{"formula": "Mo3TaW2", "sg": "P4mm", "xc": "DFT-PBEsol", "wavenumber of the lowest-lying optical phonon at the Brillouin zone centre (negative if imaginary) [cm⁻¹]": 89.10, "phonon-limited basal-plane resistivity at 300 K [μΩ cm]": 4.784, "300 K lattice-scattering resistivity along c [μΩ cm]": 5.287, "λep": 0.256, "conduction-electron mean free path at 300 K [nm]": 18.36}
{"formula": "Ni2Cu2Al", "sg": "I4/mmm", "case": "-2% biaxial strain in the (001) plane", "xc": "DFT-r2SCAN", "wavenumber of the lowest-lying optical phonon at the Brillouin zone centre (negative if imaginary) [cm⁻¹]": 158.2}
{"formula": "CoCrN2", "sg": "P63mc", "xc": "PET-OMat-S (machine-learned potential)", "wavenumber of the lowest-lying optical phonon at the Brillouin zone centre (negative if imaginary) [cm⁻¹]": 76.72}
{"formula": "Ba9SeTe2", "sg": "C2/m", "xc": "MACE-MPA-0 (machine-learned potential)", "wavenumber of the lowest-lying optical phonon at the Brillouin zone centre (negative if imaginary) [cm⁻¹]": 22.26}
{"formula": "Ni5Ta", "sg": "F-43m", "case": "+1.2% uniaxial strain along [111]", "xc": "DFT-r2SCAN", "wavenumber of the lowest-lying optical phonon at the Brillouin zone centre (negative if imaginary) [cm⁻¹]": 102.1}
{"formula": "F6HfHg", "sg": "Fm-3m", "xc": "DFT-PBEsol", "wavenumber of the lowest-lying optical phonon at the Brillouin zone centre (negative if imaginary) [cm⁻¹]": -25.10, "mean electronic dielectric constant ε∞": 2.297, "directionally averaged long-wavelength refractive index": 1.516, "signed birefringence (nε − nω)": 0.000}
{"formula": "Hg4MgSTe4", "sg": "I-4m2", "case": "-0.75% biaxial strain in the (001) plane", "xc": "DFT-PBEsol", "wavenumber of the lowest-lying optical phonon at the Brillouin zone centre (negative if imaginary) [cm⁻¹]": 13.81}
{"formula": "Pt2Au3", "sg": "R-3m", "case": "-2% biaxial strain in the (0001) plane", "xc": "DFT-PBEsol", "wavenumber of the lowest-lying optical phonon at the Brillouin zone centre (negative if imaginary) [cm⁻¹]": 26.78}
{"formula": "Ba2Bi2Cd", "sg": "Cmc21", "xc": "DFT-r2SCAN", "wavenumber of the lowest-lying optical phonon at the Brillouin zone centre (negative if imaginary) [cm⁻¹]": 39.63}
{"formula": "stannite copper zinc germanium selenide", "sg": "I-42m", "case": "-1% biaxial strain in the (001) plane", "xc": "DFT-r2SCAN", "wavenumber of the lowest-lying optical phonon at the Brillouin zone centre (negative if imaginary) [cm⁻¹]": 61.87}
{"formula": "CuPb2S3", "sg": "Immm", "xc": "DFT (LDA)", "wavenumber of the lowest-lying optical phonon at the Brillouin zone centre (negative if imaginary) [cm⁻¹]": 37.41}
{"formula": "CaF2-type nickel disilicide", "case": "-1% biaxial strain in the (001) plane", "xc": "DFT-r2SCAN", "wavenumber of the lowest-lying optical phonon at the Brillouin zone centre (negative if imaginary) [cm⁻¹]": 321.4, "phonon-limited basal-plane resistivity at 300 K [μΩ cm]": 11.79, "300 K lattice-scattering resistivity along c [μΩ cm]": 10.78, "λep": 0.269, "conduction-electron mean free path at 300 K [nm]": 14.15, "lab value": "unstrained NiSi2 (Fm-3m): resistivity 50 μΩ cm (approximate value, silicide formed at 750 C), resistivity 50 μΩ cm (approximate)"}